{"formula": "Hf₄FeCo₃", "sg": "I4/mmm, #139", "xc": "DFT-r2SCAN", "stiffness coefficient c11 [GPa]": 262, "stiffness coefficient c12 [GPa]": 108, "stiffness coefficient c13 [GPa]": 91.4, "stiffness coefficient c33 [GPa]": 278, "stiffness coefficient c44 [GPa]": 78.4, "stiffness coefficient c66 [GPa]": 93.9}